Simulation summary

With transition-state theory on r²SCAN+rVV10, we obtain for the reaction O-H* + Ru(PhEt)(Et-chd) → O-Ru(PhEt)(Et-chd·H)* (Ru(PhEt)(Et-chd) = (1-ethyl-1,4-cyclohexadiene)(ethylbenzene)ruthenium) at a full inhibitor layer of butylphosphonic acid (bound by BuPO3H2 + OH* → PC4H10O3* + H2O; 3.4 per nm²) on amorphous SiO<sub>2</sub> surface bearing 4.1 OH groups per nm² (1.45 nm² cell, gas at 10 Pa) (remark: not checked against measurements; a structure isn't fully relaxed; from a constrained structure, not a true saddle; one patch of a glass that a learned potential made; the final products' energy is unknown; the slab has a lower form; with estimated vibrations) a log10 of the net rate per site in s⁻¹ at 150 °C, ignoring competing reactions of -70.8, a log10 of the net rate per site in s⁻¹ at 250 °C, ignoring competing reactions of -57.7 and a log10 of the net rate per site in s⁻¹ at 350 °C, ignoring competing reactions of -48.8.

With transition-state theory on rev-vdW-DF2//r²SCAN+rVV10, we obtain for the reaction Hf(MeCp)2Me(OMe) → Hf(MeCp)2(OMe)* + Me* (Hf(MeCp)2Me(OMe) = methoxo(methyl)bis(methylcyclopentadienyl)hafnium) at a full inhibitor layer of ethanol (bound by EtOH → C2H5O* + ½ H2; 6.7 per nm²), less one molecule per cell, on bare tungsten(110) (1.48 nm² cell, gas at 10 Pa) (remark: not checked against measurements; a product has no bond to the surface, and might desorb; an unconfirmed saddle; the reference layer relaxed to a lower form; with estimated vibrations) a log10 of the net rate per site in s⁻¹ at 150 °C, ignoring competing reactions of -23.8, a log10 of the net rate per site in s⁻¹ at 250 °C, ignoring competing reactions of -20.4 and a log10 of the net rate per site in s⁻¹ at 350 °C, ignoring competing reactions of -19.3.

With transition-state theory on r²SCAN+rVV10, we obtain for the reaction HfCl4 → HfCl3* + Cl* on bare Rh(111) (0.99 nm² cell, gas at 10 Pa) (remark: this method missed its lab check on sticking probabilities; r2SCAN+rVV10's magnetism here may be an artefact; the product can fall back, so it assumes a further step that takes 1 s) a log10 of the net rate per site in s⁻¹ at 150 °C, ignoring competing reactions of -0.7, a log10 of the net rate per site in s⁻¹ at 250 °C, ignoring competing reactions of -0.4, a log10 of the net rate per site in s⁻¹ at 350 °C, ignoring competing reactions of -0.3 and a log10 of the net rate per site in s⁻¹ at 450 °C, ignoring competing reactions of -0.2.

Calculations on the reaction O-H* + WF6 → O-WF5* + HF at a full inhibitor layer of bis(dimethylamino)dimethylsilane (bound by SiMe2(NMe2)2 + H* → SiC4H12N* + C2H7N; 1.8 per nm²) on amorphous Al<sub>2</sub>O<sub>3</sub> surface bearing 7.2 OH groups per nm² (1.11 nm² cell, gas at 10 Pa) with transition-state theory on rev-vdW-DF2//r²SCAN+rVV10 (remark: not checked against measurements; from a constrained structure, not a true saddle; one patch of a glass that a learned potential made; the slab has a lower form; the top may be a constrained point on the way into the layer; with estimated vibrations) yield a log10 of the net rate per site in s⁻¹ at 250 °C, ignoring competing reactions of -3.7, a log10 of the net rate per site in s⁻¹ at 400 °C, ignoring competing reactions of -2.8 and a log10 of the net rate per site in s⁻¹ at 550 °C, ignoring competing reactions of -2.2.

With transition-state theory on optB88-vdW//r²SCAN+rVV10, we obtain for the reaction Ru(EtCp)2 → C14H17Ru* + H* (by C-H scission; Ru(EtCp)2 = bis(ethylcyclopentadienyl)ruthenium) at a full inhibitor layer of hexafluoroacetylacetone (enol) (bound by Hhfac → C5HO2F6* + ½ H2; 2.7 per nm²), less one molecule per cell, on bare copper(111) (1.48 nm² cell, gas at 10 Pa) (remark: not checked against measurements; an unconfirmed saddle; assumes that the H is carried off; the inhibitors move aside, over an unknown barrier; with estimated vibrations) a log10 of the net rate per site in s⁻¹ at 150 °C, ignoring competing reactions of -6.5, a log10 of the net rate per site in s⁻¹ at 250 °C, ignoring competing reactions of -3.3 and a log10 of the net rate per site in s⁻¹ at 350 °C, ignoring competing reactions of -2.7.

Calculations on the reaction N-H* + WF6 → N-WF5* + HF on amorphous Si<sub>3</sub>N<sub>4</sub> surface with 4.3 NH<sub>2</sub> nm⁻² and 4.3 NH nm⁻² (1.16 nm² cell, gas at 10 Pa) with transition-state theory on r²SCAN+rVV10 (remark: this method missed its lab check on sticking probabilities; its edge-sharing tetrahedra may be unusually reactive; one patch of a glass that a learned potential made; the adsorbed molecule has a nearly broken bond; the saddle may be that of another motion; the slab has a lower form) yield a log10 of the net rate per site in s⁻¹ at 150 °C, ignoring competing reactions of 4.1, a log10 of the net rate per site in s⁻¹ at 250 °C, ignoring competing reactions of 4.0, a log10 of the net rate per site in s⁻¹ at 350 °C, ignoring competing reactions of 3.7 and a log10 of the net rate per site in s⁻¹ at 450 °C, ignoring competing reactions of 3.5.

Calculations on the reaction OctPO3H2 → C8H18O3P* + H* (by C-H scission; OctPO3H2 = octylphosphonic acid) on bare ruthenium(0001) (1.57 nm² cell, gas at 10 Pa) with transition-state theory on rev-vdW-DF2//r²SCAN+rVV10 (remark: this method missed its lab check on sticking probabilities; assumes that the H is carried off; crowded by its periodic images; with estimated vibrations) yield a log10 of the net rate per site in s⁻¹ at 150 °C, ignoring competing reactions of 4.2, a log10 of the net rate per site in s⁻¹ at 250 °C, ignoring competing reactions of 4.2, a log10 of the net rate per site in s⁻¹ at 350 °C, ignoring competing reactions of 4.2 and a log10 of the net rate per site in s⁻¹ at 450 °C, ignoring competing reactions of 4.1.

With transition-state theory on HSE06-D3(BJ)//r²SCAN+rVV10, we obtain for the reaction BuPO3H2 → O2P(OH)Bu* + H* (by O-H scission; BuPO3H2 = butylphosphonic acid) on amorphous HfO<sub>2</sub> surface bearing 6.7 OH groups per nm² (1.19 nm² cell, gas at 10 Pa) (remark: r2SCAN+rVV10 missed its lab check on sticking probabilities; a lower path may exist; one patch of a glass that a learned potential made; the product can fall back, so it assumes a further step that takes 1 s; with estimated vibrations) a log10 of the net rate per site in s⁻¹ at 150 °C, ignoring competing reactions of -0.8, a log10 of the net rate per site in s⁻¹ at 250 °C, ignoring competing reactions of -0.9, a log10 of the net rate per site in s⁻¹ at 350 °C, ignoring competing reactions of -1.0 and a log10 of the net rate per site in s⁻¹ at 450 °C, ignoring competing reactions of -1.6.